## WPtS2Se2 (Pm)
r²SCAN+D3(BJ) results
remark: doubtful: it includes the strain energy of another functional's geometry
enthalpy of formation: -0.34 eV atom⁻¹